compound	symmetry	functional	result
EuGaPtSn	Cmc2<sub>1</sub>	r2SCAN	largest atomic moment 6.79 μB; magnetisation 0.92 T; size of the spin polarisation at Fermi level 43 %; lead of parallel spins over the best other order 1 meV per magnetic atom
S<sub>8</sub>TlYZr<sub>3</sub>	R-3m	HSE06	calculated band gap 1.54 eV